DFT results

Within DFT-LDA, rutile TiO2 with 1 Si for Ti in 8 formula units ((101) film clamped to the lattice of SnO2, space group P1, the ideal rutile cell's axes) (remark: not checked against measurements; undoped rutile TiO2 comes out much too soft; includes local shifts around the defects) is found to have a mean Ti polar displacement along the a axis of 0.027 Å, a b component of the average Ti polar displacement of 0.008 Å and a mean Ti polar displacement ⟨u$_c$⟩ of 0.001 Å.
Within r2SCAN+rVV10//rev-vdW-DF2, the reaction CHOH* → HCO* + H* on Co(0001) (remark: the same calculation in rev-vdW-DF2 missed its lab check) is found to have an activation energy from the adsorbed reactant of 0.68 eV.
Within harmonic transition-state theory on rev-vdW-DF2, the dissociation of adsorbed SiIOCH(CH$_3$)$_2$ into adsorbed CH$_3$CH(CH$_3$)O and SiI on the Si-terminated C54 TiSi$_2$(111) surface (remark: this method missed its lab check on barriers) is found to have a log₁₀ of the forward rate constant k$_f$ (s⁻¹) at 200 °C of 5.3, a log₁₀ of the forward rate constant k$_f$ (s⁻¹) at 300 °C of 6.4, a log₁₀ of the forward rate constant k$_f$ (s⁻¹) at 400 °C of 7.2 and a log10 of the backward rate constant in site⁻¹ s⁻¹ at 300 °C and unit coverages of 8.0.
Within transition-state theory on optB88-vdW//r2SCAN+rVV10, tetrakis(ethylmethylamido)hafnium adsorbed on a full inhibitor layer of ethanol (bound by EtOH → C2H5O* + ½ H2; 5.7 per nm²) on clean Ru(0001) (1.57 nm² surface unit cell, gas-phase pressure of 10 Pa) (remark: not checked against measurements; with estimated vibrations) is found to have a log10 of the equilibrium fractional coverage by the intact molecule at 250 °C, ignoring reactions of -8.4.